Calculated properties

formula  space group  case  theory  remark  result
SrPbZn2Cl8  I-4  -  PET-OMat-S (machine-learned potential)  -  softest optical mode frequency at q = 0 (negative if unstable) 41.30 cm⁻¹
Au6CdBi  Pmm2  -  PET-MAD-S 1.6 (machine-learned potential)  -  softest optical mode frequency at q = 0 (negative if unstable) 30.13 cm⁻¹
MnCoPt2Ni2  P2/m  -  r²SCAN  -  softest optical mode frequency at q = 0 (negative if unstable) 53.27 cm⁻¹
Pb3Cd2Sn3S8  Cm  -  PET-OMAD-S (machine-learned potential)  -  softest optical mode frequency at q = 0 (negative if unstable) 40.73 cm⁻¹
CuRuTa2  P4/mmm  -  PET-OMat-S (machine-learned potential)  -  softest optical mode frequency at q = 0 (negative if unstable) 39.28 cm⁻¹
Pb2TeS  P4/mmm  -  r²SCAN  -  softest optical mode frequency at q = 0 (negative if unstable) -88.83 cm⁻¹
Ru2FeAl  Fm-3m  -  MACE-MPA-0 (machine-learned potential)  not the ground state  softest optical mode frequency at q = 0 (negative if unstable) 175.9 cm⁻¹
TaPd3  Pmmn  -  PET-OMat-S (machine-learned potential)  -  softest optical mode frequency at q = 0 (negative if unstable) 94.53 cm⁻¹
VIrGe  P-42m  -  GGA-PBEsol  -  softest optical mode frequency at q = 0 (negative if unstable) 98.77 cm⁻¹
magnesium scandium sulfide thiospinel  -  -  GGA-PBEsol  -  softest optical mode frequency at q = 0 (negative if unstable) 86.70 cm⁻¹; mean clamped-ion dielectric constant 6.611; isotropically averaged refractive index n(λ → ∞) 2.571; linear birefringence (e-ray index minus o-ray index) 0.000
AlP  P63/mmc  -  HSE  -  softest optical mode frequency at q = 0 (negative if unstable) -300.9 cm⁻¹
Rh2Mg2Sn  P-3m1  -  GGA-PBEsol  -  softest optical mode frequency at q = 0 (negative if unstable) 109.0 cm⁻¹
Mn6FeGaN2  Fm-3m  -  MACE-MPA-0 (machine-learned potential)  -  softest optical mode frequency at q = 0 (negative if unstable) 60.45 cm⁻¹
ScAgGe2  P4/nmm  -  HSE03  -  softest optical mode frequency at q = 0 (negative if unstable) 59.64 cm⁻¹
ZrPo  P63/mmc  [1-100] axis strained uniaxially by +1.5%  PET-MAD-S 1.6 (machine-learned potential)  -  softest optical mode frequency at q = 0 (negative if unstable) 95.45 cm⁻¹
Co7Pd  Imm2  -  EAM (force field)  -  softest optical mode frequency at q = 0 (negative if unstable) 82.68 cm⁻¹
xenon (Xe)  P63/mmc  -  PET-OMat-S+D3(BJ) (machine-learned potential)  -  softest optical mode frequency at q = 0 (negative if unstable) 16.67 cm⁻¹
LaPt2Zn2  I4/mmm  -  HSE  -  softest optical mode frequency at q = 0 (negative if unstable) 72.83 cm⁻¹
Cu4PtNi  Pm  -  MACE-MPA-0 (machine-learned potential)  -  softest optical mode frequency at q = 0 (negative if unstable) 75.36 cm⁻¹
Ag5Ga4  I4/mmm  -  PET-OMAD-S (machine-learned potential)  -  softest optical mode frequency at q = 0 (negative if unstable) 38.55 cm⁻¹
CaAl2P2  P63/mmc  -  GGA-PBEsol  -  softest optical mode frequency at q = 0 (negative if unstable) 62.18 cm⁻¹
Nb2Ru3Mo4  P-3m1  -  MACE-MPA-0 (machine-learned potential)  -  softest optical mode frequency at q = 0 (negative if unstable) 77.25 cm⁻¹
SrPbO2  P-3m1  -  GGA-PBEsol  -  softest optical mode frequency at q = 0 (negative if unstable) 43.85 cm⁻¹
Cs4CdSc2Cl12  R-3m  -  PET-OMAD-S (machine-learned potential)  -  softest optical mode frequency at q = 0 (negative if unstable) 34.90 cm⁻¹
C24H22N2O4  P-1  at 1.5 GPa  r²SCAN+D3(BJ)  -  softest optical mode frequency at q = 0 (negative if unstable) 40.79 cm⁻¹
C34H20F4O2  P-1  under 4.5 GPa  r²SCAN+D3(BJ)  -  softest optical mode frequency at q = 0 (negative if unstable) 72.26 cm⁻¹
NaAl2TaO6  R-3  -  MACE-MPA-0 (machine-learned potential)  -  softest optical mode frequency at q = 0 (negative if unstable) 47.94 cm⁻¹
ScGaO3  C2/c  -  SevenNet-l3i5 (machine-learned potential)  -  softest optical mode frequency at q = 0 (negative if unstable) 88.67 cm⁻¹
SrPb2Hf3O9  Cmmm  -  MACE-MPA-0 (machine-learned potential)  -  softest optical mode frequency at q = 0 (negative if unstable) -103.0 cm⁻¹
IrSnSe4  P2/m  -  rev-vdW-DF2  -  softest optical mode frequency at q = 0 (negative if unstable) 80.27 cm⁻¹
w-indium mononitride  -  +2.25% isotropic strain within the (0001) plane  DFT-LDA  -  softest optical mode frequency at q = 0 (negative if unstable) 89.04 cm⁻¹
Ca2CrP3  P-1  -  r²SCAN  -  softest optical mode frequency at q = 0 (negative if unstable) 102.1 cm⁻¹